First-principles data

At the WC level, AuAgLaMg in R3m shows a heat of formation of -0.52 eV per atom.
According to DFT (r2SCAN), Au2CuSbSe4 in I-42m has a heat of formation of -0.04 eV per atom.
According to MACE-MPA-0 (machine-learned potential), In3B2NAs4 in R3m has a heat of formation of 0.24 eV per atom.
At the DFT (r2SCAN) level, Nb2Ta2C3 in R3m shows a heat of formation of -0.67 eV per atom.